DFT results

DFT-r2SCAN run on low-density amorphous InGaZnO₄ (5.24 g/cm³), O atom (neighbours Ga at 1.96 Å (which has 5 O), In at 2.07 Å (5 O), In at 2.08 Å (4 O); 3.39 Å from the defect) at an O vacancy (charge +1; the missing O was bonded to 2 In and 1 Ga; nearest metals In at 1.9 Å, In at 2.0 Å, Ga at 2.1 Å, Ga at 2.9 Å and In at 3.5 Å) (remark: a learned potential made the glass; this form is never the stable one in HSE06) finished: s contribution to the local spin moment in the PAW sphere = 0.007 electrons, p component of the local spin magnetization in the PAW sphere = 0.056 electrons